Calculated properties

Within HSE06 on r2SCAN geometries, cubic BN (F-43m) with a 1.56% Ge fraction on the N sublattice (1.3×10²¹ cm⁻³) (periodic dopant array, charge state q = 0, cell fixed to the undoped r2SCAN lattice, local symmetry 3m, no SOC) (remark: not checked against measurements; another form is close in energy, and other methods may prefer it) is found to have a Ge share of the CB edge of 2.1 % and a conduction band edge spin splitting (minority minus majority) of 0.016 eV.